C13H9CoNO5 (C2/c) was studied in r2SCAN+rVV10, where its electrons per atom (filled shells, C 2p) equals 2.5, its band centre from the valence band top (filled shells, C 2p) equals -6.41 eV, its electrons per atom (filled shells, O 2p) equals 4.7 and its band centre from the valence band top (filled shells, O 2p) equals -4.96 eV. tetragonal Ti9S2 (I4_1/amd) was studied in DFT (r2SCAN), where its volume equals 16.1 Å³/atom.